Crystal	Symmetry	System	Functional	Remark	Substitution energy [eV]
tetragonal hafnium germanide Hf2Ge	I4/mcm	titanium dopant on a hafnium site, site fraction 1/16	r²SCAN	-	0.3
manganese platinum selenide MnPt2Se6	-	arsenic dopant on a selenium site (next to 1 Mn and 2 Pt) in a sheet, site fraction 1/18	r²SCAN+rVV10	-	1.1
Mo2SSe2Te	-	arsenic dopant on a selenium site (site 2 of 2) in a sheet, site fraction 1/12	PET-OMat-S (machine-learned potential)	-	1.0
monoclinic rubidium silver mercury selenide RbAgHgSe2	C2/m	nickel dopant on a silver site, site fraction 1/6	GGA-PBEsol	-	0.6
trigonal V2Nb3C2N3	P3m1	zirconium dopant on a niobium site (site 1 of 3), site fraction 1/12	BEEF-vdW	doubtful: it includes the strain energy of another functional's geometry	0.5
monoclinic barium zinc phosphide Ba3Zn2P4	C2/m	gallium dopant on a zinc site, site fraction 1/8	r²SCAN	-	0.3
tetragonal Ti-Ir-Au compound Ti2Ir2Au	P4/mbm	cobalt dopant on an iridium site, site fraction 1/12	PET-OMat-S (machine-learned potential)	-	0.8
Ga4PAs3	P-4m2	S substituting for P, 1 in 4	r²SCAN	-	0.6
orthorhombic aluminum titanium oxide Al2TiO5	Cmc21	zinc dopant on an aluminum site (site 1 of 2), site fraction 1/12	r²SCAN	-	6.3
orthorhombic calcium tin oxide Ca3Sn2O7	Cmc21	sulfur dopant on an oxygen site (next to 2 Ca and 2 Sn), site fraction 1/14	SCAN+rVV10	doubtful: it includes the strain energy of another functional's geometry	3.5
tungstenite (WS2)	P63/mmc	selenium dopant on a sulfur site, site fraction 1/16	LDA	doubtful: it includes the strain energy of another functional's geometry	1.0
rhombohedral silver indium selenide AgInSe2	R-3m	cobalt dopant on a silver site, site fraction 1/7	SCAN+rVV10	doubtful: it includes the strain energy of another functional's geometry	0.9
tetragonal platinum sulfide PtS	P42/m	boron dopant on a platinum site (site 1 of 3), site fraction 1/16	r²SCAN	-	3.0
tetragonal nickel indium selenide Ni5InSe	P4/mmm	sulfur dopant on a selenium site, site fraction 1/4	PET-OMAD-S (machine-learned potential)	-	-0.7
monoclinic Nb2Zr4C3N3	C2/m	bismuth dopant on a zirconium site, site fraction 1/12	r²SCAN	-	7.7
rhombohedral Pb7S6Te	R-3m	selenium dopant on a tellurium site, site fraction 1/4	LDA	-	-0.4
Cd3Hg3Zn2Se8	Cmm2	Sb substituting for Se (next to 2 Cd, 1 Hg and 1 Zn), 1 in 16	r²SCAN	-	2.1
orthorhombic strontium zinc indium germanide Sr2Zn4In3Ge	C222	lead dopant on an indium site (4-fold site), site fraction 1/9	r²SCAN	-	0.2
L12 NbRu3	Pm-3m	Al substituting for Ru, 1 in 24	LDA	doubtful: it includes the strain energy of another functional's geometry	-1.0
Ag3AuSe2	I4132	Bi substituting for Se, 1 in 8	LAK	doubtful: it includes the strain energy of another functional's geometry	1.5
trigonal titanium boride TiB2	P-3m1	zirconium dopant on a titanium site, site fraction 1/18	HSE	-	0.7
Hf2CoCu3Al2	P3m1	Ni substituting for Cu (next to 3 Al, 3 Co, 1 Cu and 4 Hf), 1 in 12	rev-vdW-DF2	doubtful: it includes the strain energy of another functional's geometry	-0.7
thortveitite-type In2Ge2O7	C2/m	nickel dopant on an indium site, site fraction 1/6	r²SCAN+rVV10	-	3.4
Cd3ZnSe2Te2	Pm	Cl substituting for Se (next to 3 Cd and 1 Zn), 1 in 8	HSE	doubtful: it includes the strain energy of another functional's geometry	1.1
Ti4W4C5	R3m	V substituting for Ti (3-fold site), 1 in 8	SCAN+rVV10	doubtful: it includes the strain energy of another functional's geometry	0.8
wurtz-stannite ZnCu2SiS4	-	iodine dopant on a sulfur site (site 2 of 3), site fraction 1/16	BEEF-vdW	doubtful: it includes the strain energy of another functional's geometry	2.6
orthorhombic ZnCu2GeS4	-	tin dopant on a germanium site, site fraction 1/4	HSE	doubtful: it includes the strain energy of another functional's geometry	0.1
tetragonal Y-Ru-Ni compound Y2RuNi	P4/mmm	calcium dopant on an yttrium site, site fraction 1/16	r²SCAN	-	1.2
Hf3Cu	P4/mmm	Ni substituting for Cu, 1 in 8	HSE	-	-0.4
orthorhombic magnesium tin zinc oxide Mg2SnZnO4	Pmm2	copper dopant on a zinc site, site fraction 1/4	LDA	doubtful: it includes the strain energy of another functional's geometry	1.8
tetragonal tantalum iron boride Ta2FeB2	P4/mbm	gallium dopant on a boron site, site fraction 1/12	GGA-PBEsol	-	2.7
HfSe	I41md	I substituting for Se, 1 in 18	r²SCAN+SOC	doubtful: it includes the strain energy of another functional's geometry	3.4